{"compound": "wurtzite AlN", "space_group": "P63mc", "system": "Si on Al's site next to a vacancy of N, charge 0, C3v symmetry, atom: the defect's Si, with 3 N as neighbours", "method": "RPBE at r2SCAN's lattice", "ω_E (stiffest axis, all other atoms clamped) [cm^-1]": 430}